Computed values

According to r2SCAN, Al2Pt2Y (I4/mmm, no. 139) has a V/N of 18.4 Å^3/atom.
According to r2SCAN+U, VTiCrO6 (P4_2nm, no. 102) has a band gap pressure coefficient of -15.0 meV/GPa, a theoretical bandgap volume deformation potential α_V of 3.33 eV, a volume scaling exponent of the magnetic moment of 0.24 and a bulk modulus (K) of 222 GPa.
According to r2SCAN+U+rVV10, HgCuNa2Br6 (P1, no. 1) has a magnetization M of 0.00 μB/atom.
According to r2SCAN, InAu4Sr3 (Immm, no. 71) has a reflectance at 450 nm of 47 %, a reflectance at 550 nm of 45 %, a reflectance at 633 nm of 52 % and a reflectance at 650 nm of 55 %.
At the r2SCAN level, the 193Ir Mössbauer spectrum of Sc2IrGe2 (C2/m) shows an Ir isomer shift relative to Ir metal of 0.68 mm/s.
According to r2SCAN, AlZn3Ba2 (Cm, no. 8) has a 5d-projected local density of states at the Fermi level per eV per barium atom of 1.06, a 3d-projected local density of states at the Fermi level per eV per zinc atom of 0.008 and a 3p-projected local density of states at the Fermi level per eV per aluminum atom of 0.71.
At the r2SCAN+rVV10 level, HoCs6S4 (P6_3mc, no. 186) shows a closest Ho–S contact distance of 2.58 Å and a closest Cs–S contact distance of 3.52 Å.
According to r2SCAN, Sr2AuN (Cmcm) has a C44 of 24.6 GPa, a C55 of 22.2 GPa and a C66 of 18.1 GPa.